Calculated properties

Sc$_2$Pt (P$\bar{6}$2m) | DFT (r2SCAN) | calculated band gap 0.0 eV
Si(001) + 2 B + 4 H (structure 787728) | DFT (r2SCAN) | energy from the start -4.66 eV
Na$_3$MoO$_4$Br (P4/nmm) | r2SCAN+U | density 3.33 g/cm³ | energy above competing phases 23 meV/atom
AlOF (P21/c) | TASK | calculated excess of the least direct gap over the band gap in TASK 0.00 eV
CuBr (dopant: Li, doping density: 10^18.3/cm³, growth: 225 °C at anion share 0.7) | VASP (PBEsol with hybrid band edges) | log10 of the holes per cm³ 15.31 | log10 of the compensating charge per cm³ 19.42
SrPdPb (Pnma), (101) surface | DFT (r2SCAN) | work function 2.6 eV
Ge, doped with 10^18.1 cm⁻³ Ga, grown at 575 °C | VASP (PBEsol with hybrid band edges) (remark: in holes, at the solubility limit) | log10 of the doping limit per cm³ 20.36
Si–O–Si(NH) dimer capped with bromine on the left and NH$_2$ on the right | DFT (PBE) | strain and crowding energy 0.78 eV per dimer
EuOs$_2$P$_2$ (I4/mmm), face: (0 0 1) | a learned potential, on slabs that it relaxed and DFT didn't | mean surface energy of the equilibrium shape, from slabs that a learned potential relaxed and DFT didn't 1.55 J/m² | share of the equilibrium shape on its main form of face, from slabs that a learned potential relaxed and DFT didn't 24 % | flatness of the equilibrium shape, from slabs that a learned potential relaxed and DFT didn't 1.8 | elongation of the equilibrium shape, from slabs that a learned potential relaxed and DFT didn't 1 | sphericity of the equilibrium shape, from slabs that a learned potential relaxed and DFT didn't 0.91 | share of the equilibrium shape on {001}, from slabs that a learned potential relaxed and DFT didn't 24 %
LaCuGa$_3$ (I4mm) | DFT (r2SCAN) | density 7.18 g/cm³ | energy above competing phases -31 meV/atom | cohesive energy 3.88 eV/atom | states at Fermi level 0.33 per eV per atom
CaMgF$_4$ (I4$_1$/a) | DFT (r2SCAN) | density 3.14 g/cm³ | energy above competing phases 56 meV/atom | cohesive energy 5.20 eV/atom
Mg2Zn5Ge4TeO18 (P3) | DFT (PBEsol) | formation energy -1.7 eV/atom
YNbSi (P4/nmm), compare: mixture | PBEsol against the same mixture | energy in PBEsol above the mixture of its competing phases -16 meV per atom
diamond (C) containing 10^19.6 B atoms/cm³, synthesized in 10^−1 bar of hydrogen at 1700 °C and subsequently heat-treated at 600 °C | VASP (PBEsol) (remark: hydrogen from H2 or its compound with the anion, whichever gives it the lower chemical potential) | log10 of the holes per cm³ 18.59 | acceptor level 0.253 eV | log10 of the solubility per cm³ 20.32 | supersaturation -0.651 eV
CuGaO$_2$ (dopant: Mg, doping density: 10^18/cm³, growth: 570 °C at anion share 0.5 and Cu share 1) | VASP (PBEsol with hybrid band edges) | log10 of the compensating charge per cm³ 15.52
m-HfO$_2$($\bar{1}$11) surface with an additional 1 C, 2 F and 3 H (configuration 345781) | Our DFT code (PBEsol) | energy from the start -0.75 eV
CsPaO3 (Fd-3m), (311) surface | r2SCAN+rVV10 | surface energy 1.1 J/m2
calcium hexafluoroplatinate(IV) (CaPtF$_6$) (R$\bar{3}$), (01$\bar{1}$2) surface plane | r2SCAN+rVV10 | semilocal electron affinity 5.15 eV | semilocal ionisation energy 8.39 eV
Sr3O(OH)4 (R-3m) | vdW-DF-cx | volume 13 Å³/atom
Cd$_3$Sb$_4$O$_{12}$F$_2$ (R$\bar{3}$m) | DFT (r2SCAN) | volume 13 Å³/atom
RhTeI (P3m1) | r2SCAN+rVV10 | magnetic moment 0.0 μB/atom
Th5O8Te2 (I4/mmm) | r2SCAN+rVV10 | magnetic moment 0.0 μB/atom
LuCuIn (P-62m) | DFT (r2SCAN) | magnetic moment 0.0 μB/atom
TlZrTe2 (P3m1) | r2SCAN+rVV10 | volume 32 Å³/atom